Computed values

compound & theory & interatomic distance between the central antimony atom and the carbon atom of the ligand [Å] & interatomic distance between the central antimony atom and the chlorine atom of the ligand [Å] & central Sb atomic charge from intrinsic atomic orbitals [e] & central-atom Sb charge from Bader charge analysis [e] \\
\hline
gaseous Sb(iPr)Cl2 & PBE0-D3(BJ) & 2.170 & 2.352 & 0.94 & 1.38 \\
gaseous SbPhCl2 & PBE0-D3(BJ) & 2.127 & 2.351 & 0.97 & 1.45 \\